Simulation summary

[PET-OMat-S (machine-learned potential)] Mg3Y6Al2In (Immm): ΔEf = -0.32 eV atom⁻¹
[DFT-LDA] Li2InAlSe2S2 (C2): ΔEf = -1.08 eV atom⁻¹
[SevenNet-l3i5 (machine-learned potential)] SnPbSeTe (Pmm2): ΔEf = -0.41 eV atom⁻¹
[DFT (PBEsol)] TiOsAl2 (F-43m): ΔEf = -0.51 eV atom⁻¹
[mBEEF] Sr2Ca4TeSe5 (C2/m) (remark: doubtful: it includes the strain energy of another functional's geometry): ΔEf = -2.16 eV atom⁻¹
[LAK] AlIn3P2AsSb (P1) (remark: doubtful: it includes the strain energy of another functional's geometry): ΔEf = -0.42 eV atom⁻¹
[DFT (PBEsol)] full-Heusler Ba2AuSb: ΔEf = -0.90 eV atom⁻¹
[DFT (r2SCAN)] ZrSiO4 (zirconium orthosilicate) (I-4m2): ΔEf = -3.12 eV atom⁻¹ [observed: ZrSiO4 (zircon, I41/amd): formation enthalpy -2033.4 kJ/mol, or -3.5125 eV/atom]